Computed values

Calculations on one Ar atom in hydrogenated amorphous silicon carbonitride (a-SiCN:H, 39 at.% H, Si₃₆N₂₂C₂₈H₅₄ cell) (at one cell's bottleneck, in a ring of 12 Si, 5 C and 7 N atoms, centred 1.4 Å from the nearest atom of the undisturbed glass, closest contact Ar to H 2.29 Å) with r²SCAN on r²SCAN+rVV10 geometries (remark: not checked against measurements; the glass is a bond-switching model) yield an ETS − E_gas for permeation (TS: highest point of the easiest path through the glass, gas: free-gas reference state) of 1.94 eV and a migration energy Em (deepest site to the peak of the lowest-barrier path across the glass) of 2.02 eV.
Calculations on substitutional Rh at the Ni site 1.7 Å below the Ni/Si-terminated NiSi(111) surface (axes b < a < c) with RPBE on rescaled rev-vdW-DF2 geometries (remark: the same calculation in rev-vdW-DF2 missed its lab check on pure metals) yield an E_f(Rh_Ni) vs. solid Rh and FM bulk Ni of -0.55 eV and a segregation energy relative to the equivalent site 4.0 Å below the surface (negative if this site is favored) of -0.02 eV.
Calculations on Zn at the Cu(111)‖3C-SiC(111) coincidence interface, SiC being Si-terminated (one solute atom per 0.72 nm², matched at 13:9 surface cells, rotated by 13.9°, SiC strained by -1.4% and -1.4%) with r2SCAN meta-GGA (remark: this method missed its lab check; an idealized interface, with no sites tried inside the SiC; the conductor would break within itself first; includes a transfer of charge that parted faces wouldn't have) yield an effect of solute on work of separation, per solute atom, Rice-Wang (positive = cohesion-enhancing, negative = embrittling), SiC-side fracture surface carrying the solute of -0.37 eV and a change in Griffith work of interfacial separation due to the solute, per unit area, solute on the SiC free surface after cleavage of -0.08 J/m2.
Calculations on rutile-structured TiO₂ with 2 barium substituted for titanium and 2 missing oxygen atoms per 8 formula units (lowest arrangement found, stress-free, space group C2, the ideal rutile cell's axes a ≤ b) with PBEsol on r²SCAN+rVV10 geometries (remark: not checked against measurements; the rutile cell is probably only metastable; the rutile cell is partly reconstructed; functionals give different space groups; the structure is a saddle, not a minimum) yield a mean Born dynamical charge of titanium in the a direction of 4.70 e, a mean Born effective charge Z*bb of Ti of 4.57 e, a mean titanium Born dynamical charge along c of 5.34 e, a mean Born dynamical charge of barium in the a direction of 2.89 e, a mean Born effective charge Z*bb of Ba of 3.00 e and a mean barium Born dynamical charge along c of 2.56 e.
Calculations on interstitial H₂ in amorphous In-Zn-O (In:Zn = 1:2) (mean over sites beside voids) with HSE06 + transition-state theory with r²SCAN prefactors (remark: a learned potential made the glass; not checked against measurements) yield a log10 of the lowest-barrier hop rate per second, H₂ → H on metal + hydroxyl, charge 0, 100 °C of 7.2, a log10 of the lowest-barrier hop rate per second, H₂ → H on metal + hydroxyl, charge 0, 250 °C of 8.6 and a log10 of the lowest-barrier hop rate per second, H₂ → H on metal + hydroxyl, charge 0, 400 °C of 9.3.
With ωB97X-D3(BJ), we obtain for gaseous C2N2⁺ (doublet, cation of: cyanogen) a vibrational zero-point energy of 0.411 eV, a minimum harmonic frequency ω_min of 199 cm⁻¹ and a highest harmonic frequency of 2371 cm⁻¹.
Calculations on B4 Al₀.₇₅Sc₀.₂₅N with 4.17% cation deficiency and 4.17% nitrogen deficiency in the form of charge-compensating vacancies (stress-free, one quasi-random Al34Sc12N46 cell) with r²SCAN+rVV10 yield an a-axis lattice parameter of 3.246 Å and a lattice constant c of 4.935 Å.
With r²SCAN+rVV10, we obtain for NO on α-quartz SiO₂(0001) with 9.7 geminal silanols per nm² (coverage 0.70 per nm², intact) (remark: this method missed its lab check) an adsorption energy (negative if bound) of -0.18 eV.